Simulation summary

Compound & Space group & System & Functional & Energy relative to the unstrained cell [meV/atom] & Mean in-plane stress, positive in tension [GPa] \\
\hline
In2GaP3 & P3m1 & -2.25% biaxial strain in the (0001) plane & PBEsol & 11.62 & -3.549 \\